Computed values

RPBE//rev-vdW-DF2 gives Al(CH3CH(CH2)CH3)I2 adsorbed on Al/Cu-terminated η2-CuAl(001) (axes b < c < a) (remark: the same calculation in rev-vdW-DF2 missed its lab check on binding energies) a G_ads (harmonic), 10 Pa, 200 °C of 0.28 eV, a G_ads (harmonic), 10 Pa, 300 °C of 0.57 eV and a G_ads (harmonic), 10 Pa, 400 °C of 0.86 eV.